Computed values

PBEsol on HSE06 geometries predicts that an N dangling bond (backed by two Si) with O in place of the N (charge 0; 1.9 Å into the amorphous SiO2 from the interface; nearest its centre are O at 0.0 Å, Si at 1.6 Å and Si at 1.6 Å) in a stack of nitrided SiO$_{2}$ on (001) silicon (remark: atoms' shifts narrowly missed their lab check; one small model of the interface) has an initial-state shift in the 1s binding energy of one oxygen atom caused by the defect centered 3.3 Å away of -0.20 eV, an initial-state ΔBE(O 1s) due to the defect (single atom, lower ΔBE of 2 site types 3.5 Å from defect center) of -0.09 eV, a defect-induced O 1s core-level binding energy shift (initial-state approximation, single atom at 3.5 Å from the defect centre, higher-valued of 2 groups there) of 0.01 eV, an initial-state shift in the 2p binding energy of one silicon atom caused by the defect centered 3.5 Å away of 0.07 eV, an initial-state shift in the 2p binding energy of one silicon atom caused by the defect centered 3.6 Å away of -0.09 eV and an initial-state shift in the 2p binding energy of one silicon atom caused by the defect centered 3.7 Å away of 0.01 eV.
PBEsol on r2SCAN geometries gives La on Hf's site (2.9 Å into the amorphous HfO2 from the electrode's outer plane; nearest its centre are La at 0.0 Å, O at 2.3 Å and O at 2.3 Å) in a stack of amorphous HfO2 between TiN(001) electrodes with 5.2 more O per nm² (remark: atoms' shifts narrowly missed their lab check; one small model of the interface; the stack has a lower, rebuilt form; includes a wider rearrangement of the stack; atoms move off their sites) an initial-state ΔBE(O 1s) due to the defect (single atom, lower ΔBE of 2 site types 2.3 Å from defect center) of -0.43 eV, a defect-induced O 1s core-level binding energy shift (initial-state approximation, single atom at 2.3 Å from the defect centre, higher-valued of 2 groups there) of -0.37 eV, an initial-state ΔBE(O 1s) due to the defect (single atom, lower ΔBE of 2 site types 2.4 Å from defect center) of -0.16 eV, a defect-induced O 1s core-level binding energy shift (initial-state approximation, single atom at 2.4 Å from the defect centre, higher-valued of 2 groups there) of -0.03 eV, an initial-state shift in the 1s binding energy of one oxygen atom caused by the defect centered 2.5 Å away of -0.16 eV and an initial-state ΔBE(O 1s) due to the defect (single atom, lower ΔBE of 2 site types 2.6 Å from defect center) of -0.27 eV.
PBEsol on HSE06 geometries gives an O vacancy (charge +2; 1.8 Å into the monoclinic HfO2 from the interface; nearest its centre are O at 1.5 Å, O at 2.2 Å and Hf at 2.2 Å) in a stack of m-HfO$_{2}$(001) on a-SiO$_{2}$ (remark: atoms' shifts narrowly missed their lab check; one small model of the interface; atoms move off their sites) an initial-state shift in the 1s binding energy of one oxygen atom caused by the defect centered 2.8 Å away of 0.48 eV, an initial-state shift in the 1s binding energy of one oxygen atom caused by the defect centered 2.9 Å away of 0.55 eV, an initial-state shift in the 1s binding energy of one oxygen atom caused by the defect centered 3.0 Å away of 0.60 eV, an initial-state ΔBE(O 1s) due to the defect (single atom, lower ΔBE of 2 site types 3.1 Å from defect center) of 0.35 eV, a defect-induced O 1s core-level binding energy shift (initial-state approximation, single atom at 3.1 Å from the defect centre, higher-valued of 2 groups there) of 0.49 eV and an initial-state shift in the 2p binding energy of one silicon atom caused by the defect centered 3.1 Å away of 1.33 eV.